DFT results

- cleavage of adsorbed BN(C(CH3)(NCH3))(CH3) into surface-bound N,N'-dimethylacetamidinate and B* on the (0001) face of cobalt, Me-amd: N,N'-dimethylacetamidinate: rev-vdW-DF2 (remark: this method missed its lab check) activation barrier from the adsorbed reactant 1.52 eV